First-principles data

With r2SCAN meta-GGA, we obtain for interstitial Ti in wurtzite AlN (P63mc) (remark: the spin is unsure; a lower state may be missing) a Ti site-projected magnetic moment inside the PAW augmentation sphere, defect charge +2 of 1.46 μ_B, a Ti site-projected magnetic moment inside the PAW augmentation sphere, defect charge +1 of 1.95 μ_B and a Ti site-projected magnetic moment inside the PAW augmentation sphere, defect charge 0 of 1.54 μ_B.
Calculations on titanium incorporated on the carbon sublattice (Ti_C) in 4H-carborundum (Wyckoff 2b site, 4-fold coordinated by Si, mean neighbour distance 1.88 Å) with r2SCAN meta-GGA (remark: the spin is unsure) yield a Ti site-projected magnetic moment inside the PAW augmentation sphere, defect charge -1 of 0.22 μ_B.
With r2SCAN meta-GGA, we obtain for Ti on Be's site in wurtzite BeO (P63mc) (remark: the spin is unsure) a Ti site-projected magnetic moment inside the PAW augmentation sphere, defect charge 0 of 1.66 μ_B and a Ti site-projected magnetic moment inside the PAW augmentation sphere, defect charge -1 of 2.02 μ_B.
With r2SCAN+rVV10, we obtain for titanium in an interstitial position (Ti_i) in ordered InAs0.25P0.75 (P-43m, #215) (atomically ordered alloy) (remark: the spin is unsure; a lower state may be missing) a Ti site-projected magnetic moment inside the PAW augmentation sphere, defect charge +1 of 1.89 μ_B.
With r2SCAN meta-GGA, we obtain for interstitial Ti in Si2ON2 (Cmc21) (remark: the spin is unsure; a lower state may be missing) a Ti site-projected magnetic moment inside the PAW augmentation sphere, defect charge +2 of 1.69 μ_B, a Ti site-projected magnetic moment inside the PAW augmentation sphere, defect charge +1 of 2.16 μ_B, a Ti site-projected magnetic moment inside the PAW augmentation sphere, defect charge -1 of 1.91 μ_B and a Ti site-projected magnetic moment inside the PAW augmentation sphere, defect charge -3 of 0.69 μ_B.
With r2SCAN+rVV10, we obtain for titanium in an interstitial position (Ti_i) in monoclinic arsenic(III) selenide (remark: the spin is unsure; a lower state may be missing) a Ti site-projected magnetic moment inside the PAW augmentation sphere, defect charge +2 of 1.36 μ_B.
With r2SCAN+rVV10, we obtain for Ti on Zn's site in ZnTe (F-43m) (remark: the spin is unsure) a Ti site-projected magnetic moment inside the PAW augmentation sphere, defect charge -1 of 1.92 μ_B.